Formula	Symmetry	Functional	Result	measured
triclinic Sn3Ge19Si4	#1	r2SCAN+rVV10	density 4.95 g/cm³; energy above competing phases 48 meV/atom; cohesive energy 4.06 eV/atom	-
trigonal In3Zr8Mg2Na2N4	#156	PBEsol	density 5.67 g/cm³; energy above competing phases 27 meV/atom; states at Fermi level 0.45 per eV per atom	-
rhombohedral Zr16N17	#166	r²SCAN	density 7.03 g/cm³; energy above competing phases 47 meV/atom; cohesive energy 7.10 eV/atom; states at Fermi level 0.28 per eV per atom	-
orthorhombic Mn11Ge8	#62	r²SCAN	density 7.35 g/cm³; energy above competing phases 27 meV/atom; cohesive energy 3.66 eV/atom; states at Fermi level 0.45 per eV per atom	density = 7.38 g/cm³ (orthorhombic)
cubic BiSi4N7	#216	r²SCAN	density 4.86 g/cm³; cohesive energy 5.04 eV/atom; states at Fermi level 0.188 per eV per atom	-
monoclinic ScSbO4	#13	r2SCAN+rVV10	density 5.52 g/cm³; energy above competing phases -85 meV/atom; cohesive energy 5.69 eV/atom	-
NdNiGe	Pnma	r²SCAN	density 8.01 g/cm³; energy above competing phases 40 meV/atom; states at Fermi level 0.84 per eV per atom	-
icosahedral boron arsenide (B6As)	-	r²SCAN	density 3.59 g/cm³; energy above competing phases -180 meV/atom	density = 3.59 g/cm³ (boron carbide type, rhombohedral, 300 K, pycnometric)